Calculated properties

r²SCAN+rVV10 gives the etch step (*Si)SiHCl2 → *SiCl + SiHCl(g) (SiHCl leaving) on slab of Si(111) whose top-layer atoms are each capped with one H (in-plane cell area of 1.15 nm²) an interatomic distance between the newly bonded Si and Cl atoms in the product of 2.09 Å.